Calculated properties

r2SCAN+rVV10 gives C7H14Br2O3 (Pmn21) a shear modulus G of 4.6 GPa, an elastic modulus of 11.9 GPa, a Poisson's coefficient ν of 0.30, a density ρ of 1.92 g/cm³, a bulk modulus of 9.9 GPa and a universal anisotropic index of 1.5.